DFT results

GGA-PBEsol gives the (0 1 0) surface of sodium silver indium sulfide Na₂AgIn₃S₆ [C2/m, monoclinic] (5.7 Å film) an E_vac − E_CBM of 3.5 eV.